With RPBE, we obtain for B2CNbV2 [No. 164] an enthalpy of formation of -0.5 eV per atom. Calculations on the (0001) surface of LiHg3 [P63/mmc] (9.4 Å film) with optB86b-vdW yield a DOS within ~0.2 eV of E_F of 0.339 states/eV per atom. Calculations on a (11-20) slab of N2NbV [No. 156] (film thickness 9.2 Å) with PBEsol yield a surface energy γ of 1.7 J/m². Calculations on a (10-10) slab of 1T-iridium ditelluride (film thickness 10.2 Å) with PBE yield a DOS within ~0.2 eV of E_F of 0.530 states/eV per atom. Calculations on a (010) slab of MnP-type platinum silicide (film thickness 9.1 Å) with PBE yield a surface energy γ of 1.4 J/m². Calculations on CdAlInO4 [Imma] with PBE yield a mixing enthalpy with respect to Fd-3m CdIn2O4 and Fd-3m CdAl2O4 of 33.35 meV/atom. Calculations on O replacing N (next to 3 Hf and 3 Zr) in CHf2N3Zr2 [No. 166] (doped with 8.33% oxygen) with PBE yield a DOS within ~0.4 eV of E_F of 0.283 states/eV per atom. Calculations on a (100) slab of Al4GaSb5 [No. 44] (film thickness 8.7 Å) with PBE yield an electron affinity χ of 3.9 eV. Calculations on Pb2Si2Ge3C [Fmm2] with PBEsol yield a computed bandgap energy of 0.0 eV. Calculations on a (110) slab of B2 CoFe (film thickness 6.0 Å) with PBEsol yield a mean nearest-neighbour (NN) spacing of 2.390 Å, a film thickness measured between the outermost atomic centers of 3.983 Å and a shortest interatomic distance of 2.350 Å. With PBEsol, we obtain for CdGe2O7Sn [No. 5] a cell volume per atom of 13 A^3/atom. With MACE-MPA-0 (machine-learned potential), we obtain for Cu2OSe [No. 115] an elastic stiffness coefficient c44 of 3.43 GPa.